Calculated properties

We ran DFT-r2SCAN on an O atom (bonded to 2 In and 1 Ga; 3.92 Å from the defect) at an O vacancy holding two H (charge +2; as one H on metal and a hydroxyl; the missing O was bonded to 2 In, 1 Ga and 1 Zn; nearest metals Ga at 2.0 Å, In at 2.2 Å, Zn at 2.5 Å, In at 2.5 Å and Zn at 3.2 Å) in InGaZnO₄ with an amorphous structure (remark: such values missed their lab check; a learned potential made the glass) and found that its ¹⁷O quadrupole coupling C_Q (eQV_zz/h) is 4.04 MHz and its η_Q is 0.72.